1. NaSi in C2/c, point defect V(Na), 8f site at (0.13, 0.09, 0.46), most favorable growth conditions for the defect: r2SCAN with HSE06 band edges formation energy with Fermi level in mid gap 0.91 eV